Calculated properties

Formula & Space group & Method & b-axis electron effective mass [m₀] & c-axis electron effective mass [m₀] \\
\hline
Rb2Ag2PdCl6 & C2/m & r2SCAN+rVV10 & 1.4 & 11 \\